| crystal | space group | case | method | remark | theoretical bandgap [eV] |
|---|---|---|---|---|---|
| 2H-vanadium disulfide | - | sheet, 2 layers | rev-vdW-DF2 | - | 0.00 |
| cubic lutetium pyrogermanate | - | - | TASK | - | 4.82 |
| RuBiAs (010) surface | P21/c, No. 14 | 9.7 Å film | DFT-LDA | - | 0.00 |
| Al5P3Sb2 (100) surface | Imm2, No. 44 | 4.1 Å film | HISS | - | 2.90 |
| HfTiPd2Ge4 | P4mm | - | vdW-DF | - | 0.00 |
| Pb5Sn3S8 | Pmm2, No. 25 | - | revM06 | - | 1.65 |
| Sc5PtNi4 | P4/mmm, No. 123 | - | HSE06 hybrid DFT | - | 0.00 |
| In2Ga3AsSb4 (010) surface | Imm2, No. 44 | 8.8 Å film | HISS | - | 1.04 |
| Ni2CuSb | - | (110) film, about 10 Å thick, with Au for the outermost Cu | MS-PBEl | - | 0.00 |
| ScPd7Ge2 (100) surface | I4/mmm, No. 139 | 6.0 Å film | HSE06 hybrid DFT | - | 0.00 |
| Sc3TeSe | P21/m | (010) surface, 7.8 Å film | DFT-LDA | - | 0.00 |
| Na3Li2RuO4 | C2, No. 5 | - | DFT (PBEsol) | - | 0.61 |
| Sr2P (11-20) surface | R-3m, No. 166 | 11.1 Å film | r2SCAN meta-GGA | - | 0.00 |
| MoCoNi2 | - | (001) film, about 8 Å thick ({0001} on the underlying hexagonal axes), with Pt for the outermost Co | HSE06 hybrid DFT | - | 0.00 |
| Zr4S5SeTe2 | Pm | - | DFT-LDA | - | 0.00 |
| TiCrGa6 | P4/mmm | - | DFT (PBEsol) | - | 0.00 |
| TaCo3 | P63/mmc | (0001) surface, 8.2 Å film | HSEsol | - | 0.00 |
| Hf3Al2 | - | (100) film, about 11 Å thick, with Sn for the outermost Al | HSE06 hybrid DFT | - | 0.00 |
| Hf2IrSi2 | - | (100) film, about 8 Å thick (on the ordered crystal's own axes), with Ni for the outermost Ir | HSE06 hybrid DFT | - | 0.00 |
| MgAg2TeSe4 (110) surface | Imma, No. 74 | 5.6 Å film | HSE06 hybrid DFT | - | 0.92 |
| La3Te2S (11-20) surface | P-3m1, No. 164 | 8.6 Å film | HSE12s | - | 0.00 |
| Ba4SO3 | Cmce, No. 64 | - | HSE06 hybrid DFT | - | 3.21 |
| FrRuF6 (11-20) surface | R-3m, No. 166 | 4.1 Å film | HSE06 hybrid DFT | - | 3.82 |
| Ge2Si5C | Cm, No. 8 | - | DFT (PBEsol) | - | 0.00 |
| Ta2V2C3 | P-1, No. 2 | - | PBEsol+DMFT | - | 0.00 |
| MgSn3O4 | I4mm, No. 107 | - | DFT-LDA | - | 1.09 |
| Sc2HfP2 (101) surface | P4/mbm, No. 127 | 12.7 Å film | HSE12 | - | 0.00 |
| InGaCrAlO6 | R3, No. 146 | - | DD-RSH-CAM | - | 5.69 |
| Pd8Te | - | (110) film, about 12 Å thick | HSE06 hybrid DFT | - | 0.00 |
| TaIr2 | - | (010) film, about 12 Å thick | DFT (PBEsol) | - | 0.00 |
| Sr2YCu3O6 (101) surface | P4/mmm, No. 123 | 3.6 Å film | r2SCAN meta-GGA | - | 0.00 |
| ZnMoN2 (11-20) surface | P63mc, No. 186 | 5.8 Å film | r2SCAN meta-GGA | doubtful: the gap is so narrow that the bands may be crossed or inverted | 0.07 |